| formula | system | theory | remark | result |
|---|---|---|---|---|
| the transition state in the aqueous oxidation of the Si-Si bond of SiH2-SiH2 in the ring SiH2(SiH2)3 (a cluster model of amorphous silicon) by H2O2 | 3 further explicit waters, etchant at 1 mol/L, one-step oxidation; at this point: 2 Si-O bonds form, Si-Si breaks, O-O breaks and 3 H transfers | ωB97M-V/SMD//B3LYP-D4 | - | WBI of the Si–Si bond to the leaving group 0.71; partial charge on the central Si from IAO population analysis 0.55 e; q_IAO(leaving Si) 0.14 e; Si-O WBO (bond being formed) 0.46 |
| gaseous BMe2(NH3) | name: amminedimethylboron | ωB97X-D3(BJ) | - | charge on the B atom from Hirshfeld population analysis (HPA) -0.06 e; Hirshfeld charge on each CH3 ligand -0.16 e; sum of Hirshfeld atomic charges over the NH3 ligand 0.38 e; unpaired spin population on boron from Hirshfeld analysis 0.67; unpaired spin population on each methyl ligand from Hirshfeld analysis 0.1; sum of Hirshfeld atomic spin populations over the NH3 ligand 0.12 |
| surface reaction CH3N(CH3)NH_ads → N(CH3)2_ads + NH_ads at the N/Ti-terminated (100) surface of TiN | - | r2SCAN+rVV10//rev-vdW-DF2 | not checked against measurements | surface reaction energy ΔE, each adsorbate in its own cell -0.61 eV |
| isolated system of one neutral germanium atom and one neutral tungsten atom | zero of energy at infinitely separated atoms, lowest electronic state obtained | scalar-relativistic ωB97M-V | not checked against measurements | interaction energy at a separation of 0.35 Å 8194.7 eV; interaction energy at a separation of 0.4 Å 5551.6 eV; interaction energy at a separation of 0.45 Å 3897.4 eV; interaction energy at a separation of 0.5 Å 2802.8 eV; interaction energy at a separation of 0.6 Å 1480.5 eV; interaction energy at a separation of 0.7 Å 809.3 eV |
| bare TiN(100) vs. a-SiO2, σ(OH) = 4.1 nm⁻² | initial uptake of tricarbonyl(1,3-cyclohexadiene)ruthenium after the inhibitor butanal (100 Pa; a layer with a one-molecule gap in each cell wherever it stays), precursor supplied at 10 Pa | transition-state theory on optB88-vdW//r2SCAN+rVV10 (no better than guessing on published processes) | r2SCAN+rVV10 missed its lab check on sticking probabilities; first steps on ideal surfaces, not a film's selectivity; one patch of a glass that a learned potential made; the limits are for a further step that takes 1 s or no time; the slab has a lower form; this approach missed its lab check on selectivity; uptake on SiO2 may be too low; uptake on TiN(100) is rough | lower end of the estimated range of log10 of the TiN(100) versus SiO2 uptake-rate ratio at 150 °C -20.8; lower end of the estimated range of log10 of the TiN(100) versus SiO2 uptake-rate ratio at 250 °C -16.9; lower end of the estimated range of log10 of the TiN(100) versus SiO2 uptake-rate ratio at 350 °C -14.2; upper estimate of the log10 relative uptake rate, TiN (100) versus SiO2, at 150 °C -10.6; upper estimate of the log10 relative uptake rate, TiN (100) versus SiO2, at 250 °C -7.2; upper estimate of the log10 relative uptake rate, TiN (100) versus SiO2, at 350 °C -7.3 |
| amorphous In-Zn oxide (In:Zn = 1:3) | Zn atom (bonded to 4 O; 2.39 Å from the defect) at interstitial H (charge +1; as a hydroxyl; nearest metals Zn at 2.4 Å, Zn at 2.4 Å, Zn at 2.5 Å, Zn at 2.9 Å and Zn at 2.9 Å) | LAK on r2SCAN geometries | such values missed their lab check; a learned potential made the glass | ⁶⁷Zn quadrupolar coupling constant C_Q -19.6 MHz |
| isolated system of one neutral antimony atom and one neutral osmium atom | lowest electronic state obtained, classical binary collision, repulsive part of the potential only, energy in the centre-of-mass frame | scalar-relativistic CCSD(T) | not checked against measurements | transport cross-section σtr at E = 100 eV 5.66 Å²; transport cross-section σtr at E = 300 eV 3.72 Å² |
| benzene adsorbed on fluorinated monoclinic HfO2(-111), with 18.3 F per nm² | coverage 0.76 per nm², intact | r2SCAN+rVV10 | the surface is metastable, as it has a lower form | minimum nonbonded C(ads)···Hf(surf) distance 3.88 Å |
| bare Ge(100) slab with p(2×2) dimer buckling | O atom (bonded to 2 Ge of the surface) of reacted N2O (split into N2 (with no bond to the surface) and O (on Ge)), adsorbate coverage of 0.78 per nm² | PBEsol ΔSCF on r2SCAN+rVV10 geometries | other products may be lower | binding energy Eb of the oxygen 1s level with respect to the vacuum level of the surface without adsorbates (calibrated to one measured line) 534.87 eV |
| reaction MoO2Cl2* + Zn* → MoO2Cl* + ZnCl* on the Mo(110) surface | - | harmonic transition-state theory on r2SCAN+rVV10//rev-vdW-DF2 | the same calculation in rev-vdW-DF2 missed its lab check on barriers; only an estimate, as no saddle converged | log10 of the forward rate constant in s⁻¹ at 200 °C, per site at unit coverages 3.3; log10 of the forward rate constant in s⁻¹ at 300 °C, per site at unit coverages 5.0; log10 of the forward rate constant in s⁻¹ at 400 °C, per site at unit coverages 6.1; log10 kb (s⁻¹ per site, unit coverages) at 300 °C 6.5 |
| wurtzite AlN with Ti on 4.17% of the cation sites and C on 4.17% of the anion sites | stress-free, one quasi-random Al46Ti2C2N46 cell | r2SCAN+rVV10 | - | mean in-plane Born effective charge of C (plane normal to c) -2.19 e; average Born effective charge of C along the c axis -3.78 e |
| Ru(0001)/a-HfO2/Ru(0001) | model's 7 O atoms bonded to two Hf and one Ru in the amorphous HfO2 in a stack | PBEsol on r2SCAN geometries | atoms' shifts narrowly missed their lab check; one small model of the interface; the stack has a lower, rebuilt form; the shift's zero is unsure by a few tenths of an eV | average O 1s binding energy shift without final-state screening, with zero at the mean line in amorphous HfO2 at a distance of 3 to 5.5 Å from the metal 0.43 eV; minimum initial-state O 1s core-level shift relative to the mean line in amorphous HfO2 3 to 5.5 Å from the metal 0.25 eV; upper end of the range of initial-state O 1s XPS shifts relative to the mean line 3 to 5.5 Å away from the metal in amorphous HfO2 0.98 eV |
| gaseous Nb(NtBu)H⁺ | doublet, cation of: (tert-butylimido)hydridoniobium | ωB97X-D3(BJ) | - | charge on the Nb atom from Hirshfeld population analysis (HPA) 1.09 e; Hirshfeld partial charge of the tert-butylimido (NtBu) ligand 0.04 e; partial charge (Hirshfeld) of the lone H on central Nb -0.13 e; unpaired spin population on niobium from Hirshfeld analysis 1.06; Hirshfeld ρ_spin(NtBu) -0.08; Hirshfeld atomic spin population of the lone hydrogen atom on the central niobium 0.02 |
| bare Rh(111) surface | F atom (bonded to C; one of 3 alike) of intact adsorbed CF3, adsorbate coverage of 1.01 per nm² | RPBE ΔSCF on r2SCAN+rVV10 geometries | its lab check passed, but had no case like this | F 1s binding energy (referenced to the Fermi level, calibrated to one measured line) 685.70 eV |
| pristine W(110) | pentakis(dimethylamido)tantalum adsorbed on a full inhibitor layer of butanethiol (bound by BuSH → C4H9* + S* + ½ H2; 2.7 per nm²), surface cell area 1.48 nm² | r2SCAN+rVV10 | - | smallest adsorbate–inhibitor H–H separation 2.16 Å; precursor Ta height above the top non-hydrogen atom of the undisturbed layer 2.6 Å; adsorbate net charge from Bader analysis 0.01 e |
| the reaction CH2C* → CHC* + H* on Al/Ni-terminated NiAl(110) | - | harmonic transition-state theory on r2SCAN+rVV10//rev-vdW-DF2 | the same calculation in rev-vdW-DF2 missed its lab check on barriers | log10(kf/s⁻¹) at 200 °C 5.3; log10(kf/s⁻¹) at 300 °C 6.6; log10(kf/s⁻¹) at 400 °C 7.5; log10 kb (s⁻¹ per site, unit coverages) at 300 °C 5.7 |